PBEsol on HSE06 geometries run on anatase TiO2 (space group I41/amd), Mn on Ti's site, charge -2, spin 5/2, about D2d symmetry, nucleus: O with 2 Ti at 1.83 to 1.91 Å and 1 Mn at 2.05 Å, 2.05 Å from the atom with the most spin, mean of 4 alike finished: isotropic ¹⁷O hyperfine coupling a = -8.70 MHz, axial ¹⁷O hyperfine coupling b (A∥ = a + 2b) = -0.78 MHz, quadrupole coupling eQVzz/h of ¹⁷O = -0.99 MHz, net spin on the atom (in its Voronoi cell) = 0.046 electrons
DD-PBE0 on HSE06 geometries run on Hf1 O2 (space group Pca21), fluorine–fluorine complex (F_O–F_O), charge -1, spin 1/2, on the O site with 3 Hf at a mean 2.10 Å and the O site with 4 Hf at a mean 2.18 Å, about C1 symmetry, nucleus: O with 3 Hf at 2.02 to 2.18 Å, 2.18 Å from the atom with the most spin (remark: this charge is never the stable one; the electron may be partly the host's own) finished: isotropic ¹⁷O hyperfine coupling a = -13.1 MHz, axial ¹⁷O hyperfine coupling b (A∥ = a + 2b) = -3.42 MHz, quadrupole coupling eQVzz/h of ¹⁷O = 1.89 MHz, net spin on the atom (in its Voronoi cell) = 0.051 electrons